Computed values

At the optB86b-vdW on r2SCAN geometries level, Ir on Mo's site in MoN (Pnma) (rich limits set by the pure elements or spontaneous vacancies, ignoring other compounds) (remark: not checked against measurements; the perfect host can distort, which makes this less sure) shows a dissolution energy of Ir from bulk Ir (Mo-rich) of 3.29 eV and a dissolution energy of Ir from bulk Ir (N-rich) of 2.22 eV. According to HSE06//r2SCAN+rVV10, the reaction O(surface) + 2 HF(g) → 2 F(surface) + H2O(g) on TiO2-terminated tetragonal SrTiO3 (001), bare before modification, with 2.5 O/nm² substituted by 2 F each (lateral cell area of 1.21 nm²) (remark: not checked against measurements) has an average ΔE of reaction over the coverage range from zero to the present coverage of -2.38 eV and a mean reaction energy between 0.8 nm⁻² and this coverage of -2.33 eV. According to PBE0-D3(BJ) on r2SCAN+rVV10 geometries, the reaction Al-O + NH3 → Al-NH2 + H-O of one molecule with one Al-O bond in amorphous Al3O3N (at one 1.77 Å bond picked as typical, with the attacked Al bonded to 3 O and 1 N, and the leaving O to 3 Al at angles of 112° and 114° to the bond) (remark: barely checked against measurements; a learned potential made the glass; other bonds change too; probably about 0.2 eV too low, to judge by coupled cluster on molecules; the search is unsure in glasses with a metal; includes the molecule's move from another atom, where it may react more easily; the attacked bond doesn't fully break; a higher saddle may lie on the way) has an ETS − E(lowest state of the molecule beside the bond) of 2.41 eV. According to r2SCAN+rVV10, initially clean GaAs(110) after adsorption of 17.7 Br atoms per nm² (lateral cell area of 1.35 nm²) (remark: a lower structure may exist; a rebuilt layer, which a real surface needn't reach) has an avg. Bader charge of added Br (bonded to 2 Ga, ≥1 of them > 0.6 Å above it) of -0.52 e and a mean bromine–gallium bond length for added bromine that is 2-fold coordinated by gallium and sits over 0.6 Å below at least one of those atoms of 2.497 Å. According to PBEsol ΔSCF on r2SCAN+rVV10 geometries, an F atom (bonded to C; one of 2 alike) of intact adsorbed CF2 on adsorbate-free Al(111) (at a coverage of 0.91/nm²) (remark: not checked against measurements; at best metastable, as a reacted form is lower) has a F 1s binding energy shift relative to F bonded to C in gas-phase CF2 (work function of the adsorbate-free surface added) of -5.68 eV. According to binary-encounter-Bethe (BEB) theory on G0W0 levels//ωB97X-D3(BJ), gaseous GeO(OH)2 (name: dihydroxooxogermanium) (remark: not checked against measurements) has a Maxwellian-averaged ionization rate coefficient at an electron temperature of 2 eV of 1.2e-16 m³/s, a Maxwellian-averaged ionization rate coefficient at an electron temperature of 3 eV of 1.2e-15 m³/s, a Maxwellian-averaged ionization rate coefficient at an electron temperature of 5 eV of 8.7e-15 m³/s and a Maxwellian-averaged ionization rate coefficient at an electron temperature of 10 eV of 5.1e-14 m³/s. At the DFT-PBEsol level, Ca/Zr co-substituted AlN in the layered hexagonal phase, kept flat, with cation-site fractions of 16.7% and 16.7%, respectively (in-plane cell vectors of the wurtzite phase's (0001) plane scaled by +2% biaxial strain, one special quasi-random Al32Ca8Zr8N48 cell) (remark: not checked against measurements) shows an energy relative to the wurtzite film of 158.7 meV per formula unit. According to hybrid DFT (HSE06), polar Pca2₁ HfO2 with cation-site fractions of 3.12% Sr and 3.12% Mo (no applied stress, one SQS realization with cell contents Hf30SrMoO64) (remark: not checked against measurements) has a calculated band gap Eg (counting any defect levels) of 3.29 eV. At the r2SCAN+rVV10//rev-vdW-DF2 level, Al(CH3)2Cl on the Al/Rh-terminated (110) surface of RhAl at an initial Cl coverage of 5.9 atoms nm⁻² (simulation cell of 1.01 nm² in the surface plane) (remark: the same calculation in rev-vdW-DF2 missed its lab check on clean surfaces; the layer rearranges into a higher form than its reference, and a lower one may exist; an adsorbed state may be short-lived) shows a chemisorption or physisorption energy (negative if bound) of -1.25 eV and a ΔΔE_ads vs. clean surface (positive = weaker binding) of 0.61 eV. At the ωB97M-V/SMD//B3LYP-D4 level, the aqueous cleavage of the Ge-Ge bond of GeH2-Ge on an edge of a ten-atom cage cut from germanium and capped with H, as on a (100) face (a cluster model of germanium) by OH⁻ (3 further explicit waters, etchant at 1 mol/L, direct path with no adduct) (remark: this method missed its lab check; ωB97M-V's barriers for Ge and SiGe are far above those from measured etch rates) shows a gas-phase electronic contribution to ΔG‡ at 25 °C of -39.9 kJ mol⁻¹, a continuum solvation term of the activation Gibbs energy ΔG‡ at 25 °C of 99.8 kJ mol⁻¹, a vibrational zero-point term in the activation Gibbs energy at T = 25 °C of -1.4 kJ mol⁻¹, a thermal enthalpy part of the Gibbs energy barrier at 25 °C of -1.5 kJ mol⁻¹ and a -TΔS term in the Gibbs free energy barrier at 25 °C of 59.0 kJ mol⁻¹. According to PBEsol on HSE06 geometries, Sn(Hf)–W(Hf) in m-hafnia (charge -2, spin 1, about C1 symmetry, nucleus: Sn with 4 O at 2.16 to 2.47 Å, part of the defect, 3.25 Å from the atom with the most spin) (remark: the isotropic part lacks core polarization) has an a_iso(¹¹⁹Sn) of -44.2 MHz and an anisotropic ¹¹⁹Sn hyperfine coupling constant b (A∥ = a + 2b) of -4.74 MHz. At the optB86b-vdW level, a bilayer of α-In2Se3-type Ga2Te3 (fourfold side down) in AbBcA CbBaC stacking (sites labeled bottom to top, uppercase for anions and lowercase for cations) (remark: not checked against measurements; rough, as the gap is nearly or fully closed; a layer's own planes slip at some shifts, so it may keep its form only by symmetry) shows a valence-band maximum (VBM) vs. vacuum above the slab of -5.232 eV and a CBM energy referenced to the top-surface vacuum level of -5.274 eV. According to DFT (r2SCAN), an extra C atom in amorphous Ru80P20 (in one cell, at the most stable site, with nearby atoms Ru 1.94, Ru 1.98, Ru 2.05, Ru 2.10, Ru 2.15, Ru 2.37 Å away) (remark: a learned potential made the glass) has a Bader charge QB of carbon of -0.75 e, an est. partial vol. of C of 6.3 Å^3 and a largest single-atom displacement in the host matrix (species: Ru) of 0.51 Å. According to rev-vdW-DF2//r2SCAN+rVV10, the reaction Hf(OiPr)* + F* + iPrOH(g) → Hf(OiPr)2* + HF(g) at a top Hf atom (originally bonded to 6 F) on HfF4(100) (1.52 nm² cell) (remark: not checked against measurements; a state may be metastable) has a reaction energy of the ligand's uptake of 0.13 eV. According to hybrid DFT (HSE06), the point defect Au(Mg) in magnesium oxide (Fm-3m, no. 225) (total magnetic moment 1 μB for q = 0 and 0 μB for q = -1) (remark: from an extrapolated curve; such barriers missed their lab check, and real ones can be far lower) has a height of the crossing point above the initial-state minimum in the configuration coordinate diagram, hole capture at q = -1 of 0.91 eV. At the DFT (r2SCAN) level, the point defect C(O) in bixbyite indium(III) oxide (net spin moment: 1 μB for charge +5, 0 μB for charge +4, metastable defect configuration for charge +4) (remark: it has rearranged away from the named sites; one charge is never the lowest (negative U); the same atoms are lower as another defect; an unsure charge correction) shows an offset ΔQ of the potential energy curve minima for charge states +5 and +4 of 4.07 amu^½ Å and a largest shift in atomic position between the relaxed +5 and +4 charge states of 0.26 Å.